langasite-type La3Ga5SnO14; r²SCAN; powder d 1.59 pm/V; largest d with pump and harmonic polarised alike 2.30 pm/V; Miller ratio 0.073 pm/V
Ta12MoO33 (C2); r²SCAN; powder d 0.57 pm/V; largest d with pump and harmonic polarised alike 0.78 pm/V; Miller ratio 0.013 pm/V
ZnGa4As4S (R3m); r²SCAN; powder d 66.5 pm/V; largest d with pump and harmonic polarised alike 91.0 pm/V; Miller ratio 0.089 pm/V
AlAsS4 (I222); r²SCAN; powder d 8.89 pm/V; largest d with pump and harmonic polarised alike 12.1 pm/V; Miller ratio 0.251 pm/V